Simulation summary

HgBa2O2Br2(010) surface (C2/m), 10.6 Å thick
functional: r2SCAN
E_surf: 0.49 J m-2

L12 Pd3Pu(111) surface (Pm-3m), 9.3 Å thick
functional: PBEsol
E_surf: 1.56 J m-2

Mn3Ga2Al (Cmmm), (100) surface, 7.6 Å film
functional: PBEsol
E_surf: 1.90 J m-2

RbGeF2Cl(010) surface (P2_1/m), 18.0 Å thick
functional: HSE06
E_surf: 0.11 J m-2